Calculated properties

At the rev-vdW-DF2 level, I atom transfer from adsorbed SiHI to the Si-terminated Mo3Si(110) surface, leaving SiH* (remark: not checked against measurements) shows a reaction energy for separately adsorbed reactants and products of -0.19 eV.

According to r2SCAN ΔSCF on r2SCAN+rVV10 geometries, an O atom (in OH; bonded to H, and to Si of the surface) of reacted atomic O (turned into OH (with H from the slab, on Si)) on 4H-SiC(0001) with a full monolayer of hydrogen atop the surface silicon atoms (coverage 1.02 × 10¹⁴ cm⁻²) (remark: not checked against measurements; other products may be lower) has an O 1s chemical shift referenced to the oxygen atom bonded to 2 H in the free H2O molecule of -2.55 eV, an O 1s initial-state shift vs. O bound to 2 H in H2O(g) of 0.49 eV and a screening contribution to the O 1s binding energy shift with respect to O bound to 2 H atoms in gaseous H2O of -3.04 eV.

At the RPBE//rev-vdW-DF2 level, the reaction NH3* + Cl* → NH2* + HCl* on the Co/Si-terminated CoSi(100) surface shows a barrier height from the separately adsorbed reactants of 1.24 eV.

According to PBEsol ΔSCF on r2SCAN+rVV10 geometries, an O atom (in O3Ru; bonded to Ru, and to Si of the surface) of reacted RuO4 (split into O2Ru (on Si) and 2 × O (on Si)) on H-covered Si(100)-p(2×1) with all dimers doubly occupied (one H per dimer Si) (coverage 0.85 × 10¹⁴ cm⁻²) (remark: its lab check passed, but had no case like this; other products may be lower) has an O 1s binding energy (referenced to the vacuum level of the adsorbate-free surface, calibrated to one measured line) of 534.69 eV.

According to B2GP-PLYP-D3(BJ)//ωB97X-D3(BJ), the appearance of O⁺ from gaseous OsOF4 under electron impact (co-products: OsF4 + 2 e⁻) (remark: not checked against measurements; a ground state's spin is unsure) has a thermodynamic threshold (T = 0 K) of 18.73 eV.

According to r2SCAN+rVV10, zinc and molybdenum co-doped GaN, hexagonal BN-like polymorph with planarity enforced, 6.25% and 2.08% of cation sites respectively (fully relaxed, single Ga44Zn3MoN48 SQS) has an effective coordination number (ECN) of Ga of 3.5, a mean bond length at Ga sites of 1.938 angstrom, an effective coordination number (ECN) of Zn of 3.3, a mean bond length at Zn sites of 1.987 angstrom, an effective coordination number (ECN) of Mo of 3.7 and a mean bond length at Mo sites of 1.882 angstrom.

According to harmonic transition-state theory on r2SCAN+rVV10//rev-vdW-DF2, MoO(N(CH3)2)* → MoO* + N(CH3)2* on the Mo(111) surface (remark: the same calculation in rev-vdW-DF2 missed its lab check on barriers) has a log10(k1/s⁻¹), forward step, T = 200 °C of 5.6, a log10(k1/s⁻¹), forward step, T = 300 °C of 7.0, a log10(k1/s⁻¹), forward step, T = 400 °C of 7.9 and a log10 of the reverse rate coefficient in s⁻¹ per surface site at 300 °C, for unit coverages of the reacting species of 9.0.

At the rev-vdW-DF2 level, Al(CH3CH(CH2)CH3)2(Me-amd)* → Al(CH3CH(CH2)CH3)(Me-amd)* + CH3CH(CH2)CH3* on the Al/Sc-terminated Al3Sc(111) surface (Me-amd: N,N'-dimethylacetamidinate) (remark: this method missed its lab check) shows an ETS − EIS, with the adsorbed reactant as initial state of 0.67 eV and an apparent activation barrier, referenced to the gas-phase reactant of -0.92 eV.